First-principles data

B3LYP-D4/C-PCM run on third intermediate along the aqueous HF2⁻ etching pathway of silicon nitride, modeled as Si-N bond cleavage in the SiF3-N(SiH3)2 cluster, 6 further explicit waters, etchant at 1 mol/L, associative path; at this point: adduct finished: silicon–nitrogen separation along the bond to the leaving group = 1.987 Å
B3LYP-D4/C-PCM run on first transition state in the aqueous cleavage of the Si-N bond of Si(OSiH3)2(NH2)-NHSiH3 (a cluster model of silicon oxynitride) by HO2⁻ (keeping its O-O bond), 3 further explicit waters, etchant at 1 mol/L, associative path; at this point: Si-O forms (remark: the vibrations don't confirm a saddle) finished: silicon–nitrogen separation along the bond to the leaving group = 1.705 Å, absolute value of the imaginary frequency = 28 1/cm, r(Si–O, forming) = 2.820 Å, angle of the bond being formed to the leaving-group bond = 75 degrees
ωB97X-D3(BJ) run on transition state of the gas-phase protolysis SiH(N(CH3)2)3 + HCOOH → SiH(N(CH3)2)2(OCHO) + HN(CH3)2, singlet path finished: interatomic distance R(Si-N) of the cleaving bond = 1.83 Å, Mayer bond order of the scissile silicon–nitrogen bond = 0.83, interatomic distance R(H-O) of the cleaving bond = 1.37 Å, Mayer bond order of the scissile hydrogen–oxygen bond = 0.45, length of the developing silicon–oxygen bond = 2.82 Å, Mayer bond index for the forming Si-O bond = 0.13
B3LYP-D4/C-PCM run on sixth intermediate in the aqueous cleavage of the Si-N bond of Si(NH2)2-NH in the ring Si(NH2)2NH(SiH2NH) (a cluster model of silicon nitride) by water (helped by H3PO4), 3 further explicit waters, etchant at 1 mol/L, associative path; at this point: adduct finished: silicon–nitrogen separation along the bond to the leaving group = 2.163 Å, length of the new Si-O bond = 1.655 Å, angle of the new bond relative to the bond to the leaving group = 91 degrees
B3LYP-D4/C-PCM run on the second intermediate in the aqueous cleavage of the Si-N bond of Si(NH2)3-NH2 (a cluster model of silicon nitride) by F⁻, 1 further explicit water, etchant at 1 mol/L, associative path; at this point: adduct finished: silicon–nitrogen separation along the bond to the leaving group = 1.982 Å, length of the new Si-F bond = 1.740 Å, angle of the new bond relative to the bond to the leaving group = 180 degrees
B3LYP-D4/C-PCM run on first transition state for cleavage of the Si-N bond in the silicon nitride cluster model Si(OH)F2-NHSiH3 by aqueous H2F3⁻, 3 further explicit waters, etchant at 1 mol/L, associative path; at this point: Si-F forms finished: silicon–nitrogen separation along the bond to the leaving group = 1.695 Å, absolute value of the imaginary frequency = 166 1/cm, r(Si–F, forming) = 2.299 Å, angle of the bond being formed to the leaving-group bond = 80 degrees
B3LYP-D4/C-PCM run on TS3 of the aqueous Si(NH2)2F-N(SiH3)2 + H2PO4⁻ reaction (Si–N cleavage, cluster model of SiN_x), 3 further explicit waters, etchant at 1 mol/L, associative path; at this point: Si-O forms and H transfer finished: silicon–nitrogen separation along the bond to the leaving group = 1.737 Å, absolute value of the imaginary frequency = 60 1/cm, r(Si–O, forming) = 2.941 Å, angle of the bond being formed to the leaving-group bond = 175 degrees
B3LYP-D4/C-PCM run on first intermediate in silicon nitride wet etching, modeled as aqueous Si-N hydrolysis of the Si(NHSiH3)(NH2)2-NH2 cluster with assistance from NH3, 3 further explicit waters, etchant at 1 mol/L, associative path; at this point: adduct finished: silicon–nitrogen separation along the bond to the leaving group = 1.870 Å, length of the new Si-O bond = 1.847 Å, angle of the new bond relative to the bond to the leaving group = 176 degrees
B3LYP-D4/C-PCM run on first transition state in aqueous cleavage of the Si-N bond of Si(NHSiH3)2(NH2)-NH2 (cluster model of silicon nitride) by H3PO4 with H3O⁺, 3 further explicit waters, etchant at 1 mol/L, its parts already together, associative path; at this point: Si-O forms finished: silicon–nitrogen separation along the bond to the leaving group = 1.839 Å, absolute value of the imaginary frequency = 47 1/cm, r(Si–O, forming) = 2.710 Å, angle of the bond being formed to the leaving-group bond = 164 degrees
B3LYP-D4/C-PCM run on third intermediate in the aqueous cleavage of the Si-N bond of Si(OH)2F-NHSiH3 (a cluster model of silicon nitride) by HF with H3PO4, 3 further explicit waters, etchant at 1 mol/L, its parts already together, associative path; at this point: adduct finished: silicon–nitrogen separation along the bond to the leaving group = 1.970 Å
B3LYP-D4/C-PCM run on first transition state in the aqueous cleavage of the Si-N bond of Si(NHSiH3)(NH2)2-NH2 (a cluster model of silicon nitride) by acid hydrolysis with H3O⁺, 3 further explicit waters, etchant at 1 mol/L, associative path; at this point: Si-O forms finished: silicon–nitrogen separation along the bond to the leaving group = 1.726 Å, angle of the bond being formed to the leaving-group bond = 84 degrees
B3LYP-D4/C-PCM run on second transition state in the aqueous cleavage of the Si-N bond of Si(NH2)2-NH in the ring Si(NH2)2NH(SiH2NH)3 (a cluster model of silicon nitride) by H3PO4, 3 further explicit waters, etchant at 1 mol/L, associative path; at this point: H transfer finished: silicon–nitrogen separation along the bond to the leaving group = 1.812 Å, absolute value of the imaginary frequency = 847 1/cm
B3LYP-D4/C-PCM run on third intermediate in the aqueous cleavage of the Si-N bond of Si(NHSiH3)(NH2)2-NH2 (a cluster model of silicon nitride) by HF with H3PO4, 3 further explicit waters, etchant at 1 mol/L, its parts already together, associative path; at this point: adduct finished: silicon–nitrogen separation along the bond to the leaving group = 1.972 Å
B3LYP-D4/C-PCM run on second transition state in the aqueous cleavage of the Si-N bond of Si(CH2SiH3)(OH)2-NHSiH3 (a cluster model of SiCN) by HO2⁻ (keeping its O-O bond), 3 further explicit waters, etchant at 1 mol/L, associative path; at this point: H transfer finished: silicon–nitrogen separation along the bond to the leaving group = 1.949 Å, absolute value of the imaginary frequency = 898 1/cm
B3LYP-D4/C-PCM run on second reaction intermediate for hydrolysing the Si–N bond of Si(OH)3–NHSiH3 (a cluster representing silicon nitride) under acid conditions with H3O⁺ in water, 4 further explicit waters, etchant at 1 mol/L, associative path; at this point: adduct finished: silicon–nitrogen separation along the bond to the leaving group = 2.041 Å
B3LYP-D4/C-PCM run on first transition state in the aqueous cleavage of the Si-N bond of Si(NH2)(OH)2-NHSiH3 (a cluster model of silicon nitride) by two HF, 3 further explicit waters, etchant at 1 mol/L, its parts already together, associative path; at this point: Si-F forms and H transfer finished: silicon–nitrogen separation along the bond to the leaving group = 1.697 Å, absolute value of the imaginary frequency = 148 1/cm, r(Si–F, forming) = 2.424 Å, angle of the bond being formed to the leaving-group bond = 81 degrees